Simulation summary

| compound | symmetry | case | functional | remark | result |
|---|---|---|---|---|---|
| zinc-blende cadmium(II) telluride | #216 | cadmium divacancy (V<sub>Cd</sub>–V<sub>Cd</sub>), q = -2 | r²SCAN | such values missed their lab check, which had only other elements | initial-state Te 3d BE shift vs. pristine bulk (one atom, 4.6 Å from defect center) -0.92 eV; initial-state Te 3d BE shift vs. pristine bulk (one atom, 4.9 Å from defect center) -0.66 eV; ΔE<sub>B</sub>(Cd 3d) relative to the perfect crystal (initial state, mean of 2 atoms 5.0 Å from the defect centre) -0.63 eV; ΔE<sub>B</sub>(Cd 3d) relative to the perfect crystal (initial state, mean of 2 atoms 5.9 Å from the defect centre) -0.63 eV; ΔE<sub>B</sub>(Cd 3d) relative to the perfect crystal (initial state, mean of 2 atoms 6.0 Å from the defect centre) -0.56 eV; initial-state Cd 3d BE shift vs. pristine bulk (one atom, 6.8 Å from defect center) -0.57 eV |
| Cl diffusion along the Σ11 (113)[1-10] symmetric tilt grain boundary in fcc Rh | - | - | GGA-PBEsol | the same calculation in r2SCAN missed its lab check | diffusion barrier of the Cl_RhV_Rh pair along [1-10] 1.65 eV; diffusion barrier of the Cl_RhV_Rh pair along [33-2] 2.45 eV; E<sub>m</sub> of the Cl interstitial/interstitialcy along [1-10] 1.24 eV; E<sub>m</sub> of the Cl interstitial/interstitialcy along [33-2] 1.66 eV |